Relaxed structures from a DFT study of one impact of a neutral 25 eV Ar atom on Si(100)-(2×1), with one H on each dimer atom, after adding 2.5 HCl per nm²; incident along the normal, on a line that passes 0.89 Å from H 0.8 Å below the top and 0.40 Å from Si 2.1 Å below the top

They can include metastable forms, forms that only their symmetry keeps from distorting, and reference structures, such as a clean host or a free molecule. Many lattices were held, and may come from another functional. Learned potentials proposed many of the starting structures, and made any amorphous part.

A slab (6 Cl, 54 H and 144 Si atoms), relaxed in RPBE with the first 64 atoms held:
204
Lattice="10.8715 10.8715 0 -10.8715 10.8715 0 0 0 28.9" pbc="T T F"
H 0.806 0.806 2.006
H 1.912 1.912 2.006
H -1.914 3.522 2
H 3.524 3.524 2.006
H -0.804 4.632 2
H 4.63 4.63 2.006
H -4.63 6.242 2.006
H 0.804 6.239 2
H 6.242 6.242 2.006
H -3.524 7.348 2.006
H 7.348 7.348 2.006
H 1.914 7.35 2
H -7.35 8.957 2
H -1.912 8.959 2.006
H 3.521 8.957 2
H 8.959 8.959 2.006
H -6.239 10.068 2
H -0.806 10.066 2.006
H 4.632 10.068 2
H 10.066 10.066 2.006
H -4.632 11.675 2
H 0.806 11.677 2.006
H 6.239 11.675 2
H -3.522 12.786 2
H 1.912 12.784 2.006
H 7.35 12.786 2
H -1.914 14.393 2
H 3.524 14.395 2.006
H -0.804 15.504 2
H 4.63 15.502 2.006
H 0.804 17.111 2
H 1.914 18.222 2
Si 0 0 2.928
Si -2.718 2.718 2.928
Si 2.718 2.718 2.928
Si -5.436 5.436 2.928
Si 0 5.436 2.928
Si 5.436 5.436 2.928
Si -8.154 8.154 2.928
Si -2.718 8.154 2.928
Si 2.718 8.154 2.928
Si 8.154 8.154 2.928
Si -5.436 10.872 2.928
Si 0 10.872 2.928
Si 5.436 10.872 2.928
Si -2.718 13.589 2.928
Si 2.718 13.589 2.928
Si 0 16.307 2.928
Si -1.359 1.359 4.287
Si -4.077 4.077 4.287
Si 1.359 4.077 4.287
Si -6.795 6.795 4.287
Si -1.359 6.795 4.287
Si 4.077 6.795 4.287
Si -9.513 9.513 4.287
Si -4.077 9.513 4.287
Si 1.359 9.513 4.287
Si 6.795 9.513 4.287
Si -6.795 12.231 4.287
Si -1.359 12.231 4.287
Si 4.077 12.231 4.287
Si -4.077 14.948 4.287
Si 1.359 14.948 4.287
Si -1.359 17.666 4.287
Si 0.001 2.715 5.669
Si -2.719 5.44 5.659
Si 2.717 5.437 5.669
Si -5.439 8.157 5.674
Si 0 8.151 5.658
Si 5.433 8.157 5.674
Si -8.151 10.867 5.659
Si -2.72 10.877 5.671
Si 2.721 10.867 5.659
Si 8.152 10.877 5.671
Si -5.437 13.593 5.659
Si 0.001 13.587 5.669
Si 5.434 13.593 5.659
Si -2.719 16.311 5.659
Si 2.717 16.308 5.669
Si 0 19.023 5.658
Si -1.366 4.085 7.036
Si 1.344 6.792 7.044
Si -1.347 9.515 7.041
Si -9.506 12.219 7.04
Si -4.081 12.25 7.046
Si 1.366 12.219 7.04
Si 6.79 12.25 7.046
Si -6.796 14.941 7.047
Si 4.076 14.941 7.047
Si -1.366 14.956 7.036
Si 1.344 17.663 7.044
Si -1.347 20.386 7.041
Si -4.073 6.793 7.05
Si -6.802 9.521 7.053
Si 4.07 9.521 7.053
Si -4.073 17.665 7.05
Si -2.731 2.752 8.426
Si -0.02 5.433 8.431
Si -2.703 8.161 8.42
Si 2.686 8.164 8.418
Si -10.86 10.874 8.433
Si -5.447 10.904 8.425
Si 0.011 10.874 8.433
Si 5.425 10.904 8.425
Si -8.156 13.573 8.429
Si -2.731 13.624 8.426
Si 2.716 13.573 8.429
Si -5.439 16.298 8.427
Si -0.02 16.305 8.431
Si 5.433 16.298 8.427
Si -2.703 19.033 8.42
Si 2.686 19.036 8.418
Si -1.35 1.399 9.769
Si 1.327 4.043 9.786
Si -1.361 6.803 9.833
Si 4.041 6.787 9.758
Si 1.354 9.514 9.849
Si -4.057 9.555 9.761
Si 6.814 9.555 9.761
Si -1.35 12.27 9.769
Si 1.327 14.914 9.786
Si -1.36 17.674 9.833
Si 4.041 17.659 9.758
Si 1.354 20.385 9.849
Si -4.081 4.091 9.85
Si -6.8 12.239 9.851
Si 4.071 12.239 9.851
Si -4.081 14.963 9.851
Si 2.678 5.404 11.121
Si -5.443 8.176 11.055
Si 5.428 8.176 11.055
Si -2.687 10.925 11.137
Si 8.185 10.925 11.137
Si 2.678 16.275 11.121
Si -0.024 2.715 11.209
Si -2.736 5.483 11.241
Si -0.014 8.151 11.245
Si -8.142 10.859 11.244
Si 2.729 10.859 11.244
Si -5.432 13.596 11.248
Si -0.024 13.587 11.209
Si 5.44 13.596 11.248
Si -2.736 16.355 11.241
Si -0.014 19.022 11.246
Si 4.113 4.2 12.547
Si -4.142 6.912 12.544
Si 6.729 6.912 12.544
Si 4.113 15.072 12.547
Si 1.273 1.276 12.578
Si -1.368 4.102 12.592
Si 1.414 6.771 12.57
Si -6.726 9.459 12.557
Si -1.431 9.534 12.57
Si 4.145 9.459 12.557
Si 9.44 9.534 12.57
Si 1.273 12.147 12.578
Si -4.035 12.217 12.589
Si 6.837 12.217 12.589
Si -1.368 14.973 12.592
Si 1.414 17.643 12.57
H 2.082 2.115 13.504
H 3.314 3.401 13.518
H 2.082 12.986 13.504
H 3.314 14.273 13.518
Si -5.903 5.998 13.79
Si 4.968 5.999 13.79
Si -7.647 7.672 13.796
Si 3.225 7.672 13.796
Si -3.247 8.682 13.805
Si 7.625 8.681 13.805
Si -4.957 10.412 13.823
Si 5.915 10.412 13.823
Si -2.821 2.845 13.949
Si -0.07 5.548 13.935
Si -2.821 13.716 13.949
Si -0.07 16.419 13.935
Si 0.067 10.678 13.954
Si 0.067 21.55 13.954
H 1.029 9.668 14.514
H 1.029 20.539 14.514
H -1 6.519 14.602
H -3.804 14.66 14.578
H 7.067 14.66 14.577
H -1 17.391 14.602
H -2.08 2.16 15.051
H -0.585 11.381 15.104
H 10.286 11.381 15.104
H -2.08 13.031 15.051
H -5.53 5.618 15.196
H 5.342 5.618 15.196
H -8.013 8.034 15.208
H 2.858 8.034 15.208
H -2.883 8.283 15.209
H 7.989 8.283 15.209
Cl 0.866 4.541 15.523
Cl 0.866 15.412 15.523
Si -5.594 10.824 16.082
Si 5.277 10.824 16.082
Cl -7.122 12.233 16.221
Cl 3.75 12.233 16.221
H -6.11 9.595 16.755
H 4.762 9.595 16.755
Cl -4.006 11.496 17.249
Cl 6.866 11.495 17.249

A slab after an impact (6 Cl, 54 H and 144 Si atoms), relaxed in RPBE with the first 64 atoms held:
204
Lattice="10.8715 10.8715 0 -10.8715 10.8715 0 0 0 28.9" pbc="T T F"
H 0.806 0.806 2.006
H 1.912 1.912 2.006
H -1.914 3.522 2
H 3.524 3.524 2.006
H -0.804 4.632 2
H 4.63 4.63 2.006
H -4.63 6.242 2.006
H 0.804 6.239 2
H 6.242 6.242 2.006
H -3.524 7.348 2.006
H 7.348 7.348 2.006
H 1.914 7.35 2
H -7.35 8.957 2
H -1.912 8.959 2.006
H 3.521 8.957 2
H 8.959 8.959 2.006
H -6.239 10.068 2
H -0.806 10.066 2.006
H 4.632 10.068 2
H 10.066 10.066 2.006
H -4.632 11.675 2
H 0.806 11.677 2.006
H 6.239 11.675 2
H -3.522 12.786 2
H 1.912 12.784 2.006
H 7.35 12.786 2
H -1.914 14.393 2
H 3.524 14.395 2.006
H -0.804 15.504 2
H 4.63 15.502 2.006
H 0.804 17.111 2
H 1.914 18.222 2
Si 0 0 2.928
Si -2.718 2.718 2.928
Si 2.718 2.718 2.928
Si -5.436 5.436 2.928
Si 0 5.436 2.928
Si 5.436 5.436 2.928
Si -8.154 8.154 2.928
Si -2.718 8.154 2.928
Si 2.718 8.154 2.928
Si 8.154 8.154 2.928
Si -5.436 10.872 2.928
Si 0 10.872 2.928
Si 5.436 10.872 2.928
Si -2.718 13.589 2.928
Si 2.718 13.589 2.928
Si 0 16.307 2.928
Si -1.359 1.359 4.287
Si -4.077 4.077 4.287
Si 1.359 4.077 4.287
Si -6.795 6.795 4.287
Si -1.359 6.795 4.287
Si 4.077 6.795 4.287
Si -9.513 9.513 4.287
Si -4.077 9.513 4.287
Si 1.359 9.513 4.287
Si 6.795 9.513 4.287
Si -6.795 12.231 4.287
Si -1.359 12.231 4.287
Si 4.077 12.231 4.287
Si -4.077 14.948 4.287
Si 1.359 14.948 4.287
Si -1.359 17.666 4.287
Si -5.441 13.606 5.643
Si -0.011 19.025 5.65
Si 0.003 2.713 5.67
Si -2.723 5.439 5.659
Si 2.711 5.434 5.677
Si -5.439 8.156 5.676
Si 0.001 8.155 5.658
Si 5.432 8.153 5.668
Si -8.147 10.863 5.659
Si -2.711 10.873 5.664
Si 2.717 10.875 5.663
Si 8.154 10.876 5.677
Si 0.002 13.587 5.674
Si 5.43 13.599 5.666
Si -2.71 16.304 5.666
Si 2.718 16.298 5.664
Si -1.371 4.08 7.034
Si -1.342 9.511 7.046
Si 4.065 9.516 7.045
Si -9.503 12.212 7.039
Si -4.06 12.28 6.997
Si 6.787 12.25 7.049
Si -6.798 14.929 7.048
Si 1.32 17.641 7.009
Si -4.081 17.653 7.041
Si -1.339 20.386 7.05
Si -4.073 6.789 7.053
Si 1.33 6.79 7.053
Si -6.798 9.519 7.059
Si 1.371 12.232 7.058
Si -1.348 14.954 7.06
Si 4.078 14.951 7.068
Si -2.724 2.745 8.433
Si -0.038 5.425 8.44
Si -2.69 8.139 8.421
Si 2.692 8.152 8.416
Si -10.832 10.855 8.446
Si -5.404 10.949 8.359
Si 0.021 10.866 8.439
Si 5.416 10.895 8.416
Si -8.142 13.547 8.428
Si -2.719 13.612 8.429
Si -5.435 16.278 8.424
Si -2.711 19.017 8.398
Si 2.655 18.992 8.362
Si -5.43 5.439 8.456
Si 2.72 13.59 8.466
Si 0.01 16.298 8.462
Si -6.822 6.846 9.746
Si 6.8 9.528 9.733
Si -4.012 9.606 9.683
Si -1.33 1.382 9.763
Si 1.342 4.032 9.753
Si 4.043 6.765 9.754
Si -6.78 12.199 9.832
Si -1.319 12.272 9.782
Si -1.389 17.659 9.814
Si 1.393 20.34 9.837
Si -1.387 6.776 9.869
Si 1.358 9.494 9.851
Si 4.067 12.216 9.861
Si -4.09 14.931 9.852
Si 6.781 14.943 9.866
Si 1.4 14.967 9.882
Si -5.954 8.824 10.682
Si 5.427 8.154 11.048
Si 2.683 5.379 11.112
Si -2.677 10.918 11.127
Si 8.174 10.893 11.089
Si 0.065 2.656 11.175
Si -0.006 8.117 11.242
Si -7.779 10.487 11.163
Si -5.452 13.564 11.247
Si 0.009 13.584 11.237
Si -2.745 16.32 11.233
Si 2.781 16.372 11.241
Si -0.043 19.009 11.194
Si -2.787 5.46 11.294
Si 2.723 10.836 11.262
Si 5.435 13.569 11.257
Si -9.427 12.008 12.397
Si 6.729 6.88 12.532
Si -1.449 9.487 12.537
Si 9.432 9.518 12.537
Si -1.32 4.046 12.57
Si 4.105 4.175 12.555
Si 1.417 6.737 12.569
Si 4.142 9.425 12.56
Si 1.256 12.101 12.613
Si -4.07 12.152 12.582
Si 6.825 12.153 12.579
Si -1.419 14.905 12.599
Si 4.163 15.023 12.623
Si 1.275 17.625 12.576
Si -5.74 8.164 12.878
Si -3.996 6.58 13.093
H -8.643 12.794 13.402
H 3.24 14.178 13.428
H 3.289 3.411 13.54
H 2.021 18.534 13.507
Si -7.369 9.769 13.556
H 2.042 12.882 13.612
Si -0.088 0.107 13.747
Si 4.973 5.971 13.791
Si 3.227 7.637 13.801
Si 7.648 8.639 13.789
Si 5.927 10.347 13.825
Si -0.055 5.498 13.941
Si -3.156 8.605 13.908
Si -4.983 10.36 13.873
Si 8.388 13.348 13.859
Si -0.164 16.361 13.947
H -1.31 1.364 14.039
Si 0.007 10.635 13.957
Si -2.895 13.663 13.958
Si 5.509 16.008 14.307
H -3.884 14.627 14.545
H -0.991 6.458 14.619
H 0.953 9.639 14.566
H -1.1 17.315 14.631
H -0.669 11.354 15.082
H -2.172 13.016 15.096
H 6.162 14.895 15.078
H 5.344 5.603 15.201
H 2.853 8.006 15.21
H 8.02 8.25 15.193
H 0.215 21.482 15.172
H -2.791 2.808 15.286
H 4.679 16.806 15.27
H -2.782 8.522 15.362
Cl 0.899 4.478 15.509
Cl 0.857 15.397 15.511
Si 5.388 10.706 16.109
Si -5.369 10.687 16.194
Cl 4.076 12.297 16.384
Cl -6.333 12.504 16.492
H 4.737 9.512 16.725
H -6.249 9.619 16.757
Cl 7.106 11.06 17.234
Cl -3.657 10.707 17.386
